DFT results

Calculations on gaseous GaMe(NCO) (name: (isocyanato)(methyl)gallium) with ωB97M-V without VV10//ωB97X-D3(BJ) yield a permanent dipole moment of 3.60 D. With ωB97M-V without VV10//ωB97X-D3(BJ), we obtain for gaseous nOctSH (name: 1-octanethiol) a permanent dipole moment of 1.49 D. With rev-vdW-DF2, we obtain for gaseous Li8(OtBu)8 (from the crystal with space group I-4, 1 formula unit per primitive cell) a permanent dipole moment of 0.01 D, a harmonic frequency of the softest vibrational mode of 24 cm-1, an average Li–O bond length of 1.921 Å and a mean bridged Li-Li distance of 2.465 Å. Calculations on gaseous Mo(NMe2)3 (name: tris(dimethylamido)molybdenum) with ωB97M-V without VV10//ωB97X-D3(BJ) yield a permanent dipole moment of 0.00 D. Calculations on gaseous Sc((CH3)3CNH)Cl2 with ωB97X-D3(BJ) yield a total dipole moment of 5.06 D. With ωB97M-V without VV10//ωB97X-D3(BJ), we obtain for gaseous WF2 (name: tungsten difluoride) (remark: a ground state's spin is unsure) a permanent dipole moment of 0.00 D. With PBE0-D3(BJ), we obtain for gaseous HfH4 a dipole moment μ of 0.01 D, a highest occupied molecular orbital eigenvalue, ε_HOMO of -8.49 eV, a calculated H-L gap of 6.45 eV, a ZPE correction to the electronic energy of 59.6 kJ mol⁻¹, a standard molar entropy at 298 K of 239 J/(mol K) and a harmonic frequency of the strongest IR band of 1724 cm-1. Calculations on gaseous Ga(CH3)2Cl with ωB97X-D3(BJ) yield a total dipole moment of 2.94 D. Calculations on gaseous AlH2(NEt2) (name: (diethylamido)dihydridoaluminium) with ωB97M-V without VV10//ωB97X-D3(BJ) yield a permanent dipole moment of 1.15 D. With scalar-relativistic r²SCAN, we obtain for an isolated pair of neutral Fe and La atoms (lowest electronic state found, positive if the La end is positive) a μ(R = 0.3 Å) of 1.36 D, a μ(R = 0.35 Å) of 1.04 D, a μ(R = 0.4 Å) of -0.01 D, a μ(R = 0.45 Å) of 0.04 D, a μ(R = 0.5 Å) of 0.47 D and a μ(R = 0.6 Å) of 0.67 D. With scalar-relativistic r²SCAN, we obtain for the isolated neutral Li–Na diatomic system (lowest electronic state found, positive when Na carries the partial positive charge) a μ(R = 2 Å) of 0.14 D, a μ(R = 2.2 Å) of 0.11 D and a μ(R = 2.4 Å) of 0.13 D. Calculations on gaseous Rh(C4H6) (name: (butadiene)rhodium) with ωB97M-V without VV10//ωB97X-D3(BJ) yield a permanent dipole moment of 1.13 D. Calculations on gaseous CrO2(OH)2 (name: dihydroxodioxochromium) with ωB97M-V without VV10//ωB97X-D3(BJ) yield a permanent dipole moment of 1.76 D. With ωB97M-V without VV10//ωB97X-D3(BJ), we obtain for gaseous HN3 (name: hydrazoic acid) a permanent dipole moment of 1.69 D and a static isotropic electronic polarizability α_iso of 3.79 Å³. With ωB97M-V without VV10//ωB97X-D3(BJ), we obtain for gaseous IrBr(CO)2 (name: bromodicarbonyliridium) a permanent dipole moment of 1.23 D. With PBE0-D3(BJ), we obtain for gaseous WO(NH2)4 a dipole moment μ of 2.37 D, a highest occupied molecular orbital eigenvalue, ε_HOMO of -6.89 eV, a calculated H-L gap of 5.19 eV, a ZPE correction to the electronic energy of 281.3 kJ mol⁻¹, a standard molar entropy at 298 K of 388 J/(mol K) and a harmonic frequency of the strongest IR band of 396 cm-1. With PBE0-D3(BJ), we obtain for gaseous [Zn(NCO)2]2 a dipole moment μ of 0.01 D, a highest occupied molecular orbital eigenvalue, ε_HOMO of -8.44 eV, a calculated H-L gap of 6.74 eV, a ZPE correction to the electronic energy of 143.4 kJ mol⁻¹, a standard molar entropy at 298 K of 556 J/(mol K) and a harmonic frequency of the strongest IR band of 2356 cm-1. With scalar-relativistic r²SCAN, we obtain for the isolated neutral Pd–Sn diatomic system (lowest electronic state found, positive when Sn carries the partial positive charge) a μ(R = 1.4 Å) of 1.02 D, a μ(R = 1.5 Å) of 0.66 D, a μ(R = 1.6 Å) of 0.78 D, a μ(R = 1.8 Å) of 0.49 D, a μ(R = 2 Å) of 0.48 D and a μ(R = 2.2 Å) of 0.65 D. With PBE0-D3(BJ), we obtain for gaseous [HfEt4]2 a dipole moment μ of 3.03 D, a highest occupied molecular orbital eigenvalue, ε_HOMO of -6.45 eV, a calculated H-L gap of 5.26 eV, a ZPE correction to the electronic energy of 1341.0 kJ mol⁻¹, a standard molar entropy at 298 K of 846 J/(mol K) and a harmonic frequency of the strongest IR band of 3020 cm-1. Calculations on gaseous PEt2 (name: diethylphosphorus) with ωB97M-V without VV10//ωB97X-D3(BJ) yield a permanent dipole moment of 1.48 D. With scalar-relativistic r²SCAN, we obtain for the isolated neutral Mo–Au diatomic system (lowest electronic state found, positive when Au carries the partial positive charge) a μ(R = 0.35 Å) of -1.96 D, a μ(R = 0.4 Å) of -0.26 D, a μ(R = 0.45 Å) of -0.44 D, a μ(R = 0.5 Å) of -2.80 D, a μ(R = 0.6 Å) of -6.67 D and a μ(R = 0.7 Å) of -1.52 D. With scalar-relativistic r²SCAN, we obtain for the isolated neutral Cd–Os diatomic system (lowest electronic state found, positive when Os carries the partial positive charge) a μ(R = 0.9 Å) of 1.65 D, a μ(R = 1 Å) of -0.23 D, a μ(R = 1.1 Å) of 0.79 D, a μ(R = 1.2 Å) of 2.18 D, a μ(R = 1.3 Å) of 1.57 D and a μ(R = 1.4 Å) of 1.02 D. With PBE0-D3(BJ), we obtain for gaseous Zr(OMe)4(NCMe) (NCMe: acetonitrile) a dipole moment μ of 7.31 D, a highest occupied molecular orbital eigenvalue, ε_HOMO of -6.83 eV, a calculated H-L gap of 6.11 eV, a ZPE correction to the electronic energy of 554.4 kJ mol⁻¹, a standard molar entropy at 298 K of 643 J/(mol K) and a harmonic frequency of the strongest IR band of 1212 cm-1. With scalar-relativistic r²SCAN, we obtain for the isolated neutral Si–Ge diatomic system (lowest electronic state found, positive when Ge carries the partial positive charge) a μ(R = 0.5 Å) of 1.57 D, a μ(R = 0.6 Å) of 0.79 D, a μ(R = 0.7 Å) of 0.32 D, a μ(R = 0.8 Å) of 0.12 D, a μ(R = 0.9 Å) of -0.01 D and a μ(R = 1 Å) of -0.07 D.